{"formula": "As3Bi3Nb4Ta2", "sg": "Cm", "xc": "SOGGA", "remark": "doubtful: it includes the strain energy of another functional's geometry", "formation energy [eV/atom]": -0.15}
{"formula": "HfTiSe4", "sg": "C2", "xc": "r2SCAN+D3(BJ)", "formation energy [eV/atom]": -1.41}